First-principles data

[HSE06] K2MnI5Cl [I4mm] (remark: doubtful: the cell and its end members may not have kept one structure): alloy formation enthalpy from the Fm-3m parent compounds K2MnCl6 and K2MnI6 = 5.410 meV atom⁻¹
[r2SCAN] K2MnI2Cl4 [I4/mmm] (remark: doubtful: the cell and its end members may not have kept one structure): alloy formation enthalpy from the Fm-3m parent compounds K2MnCl6 and K2MnI6 = 17.88 meV atom⁻¹